DFT results

With LDA (VWN), we obtain for EuZnSe<sub>2</sub> (space group R-3m) an average Fermi velocity of 1.348 10⁵ m/s and a largest local spin magnetic moment μ<sub>spin</sub> of 6.779 Bohr magnetons.
Calculations on ordered Hf<sub>0.5</sub>Ti<sub>0.5</sub>Si (space group Cmmm) with DFT (PBEsol) (remark: doubtful) yield an average Fermi velocity of 4.118 10⁵ m/s.
Calculations on GaBSb2 (space group C2/m) with r2SCAN meta-GGA (remark: doubtful) yield an average Fermi velocity of 10.70 10⁵ m/s.
With RPBE, we obtain for PbVN2 (space group R-3m) an average Fermi velocity of 4.672 10⁵ m/s.
With DFT (PBE), we obtain for RuIr (space group P-6m2) an average Fermi velocity of 5.109 10⁵ m/s.
Calculations on InAl<sub>2</sub> (space group I4/mmm) (at 12 GPa) with DFT (PBE) (remark: doubtful) yield an average Fermi velocity of 11.76 10⁵ m/s.
With r2SCAN meta-GGA, we obtain for SiGe (space group P63/mmc) an average Fermi velocity of 12.11 10⁵ m/s and a structural energy difference relative to the P-6m2 form of 453.5 meV/atom.
With DFT (PBEsol), we obtain for CdCoO<sub>2</sub> (space group R3m) (remark: not the ground state) an average Fermi velocity of 1.145 10⁵ m/s and a largest local spin magnetic moment μ<sub>spin</sub> of 2.396 Bohr magnetons.
Calculations on Cd (space group Fm-3m) with WC (remark: doubtful) yield an average Fermi velocity of 14.75 10⁵ m/s.
Calculations on simple cubic As with r2SCAN+rVV10 yield an average Fermi velocity of 16.86 10⁵ m/s.
Calculations on CuSnO<sub>2</sub> (space group P4mm) ((001) in-plane biaxial strain of -1.2%) with r2SCAN+D3(BJ) yield an average Fermi velocity of 5.394 10⁵ m/s, a strain energy per atom of 5.393 meV/atom and an average in-plane stress (tensile positive) of -3.756 GPa.
With DFT-LDA, we obtain for RhCu<sub>2</sub> (space group P-3m1) (remark: doubtful) an average Fermi velocity of 3.669 10⁵ m/s.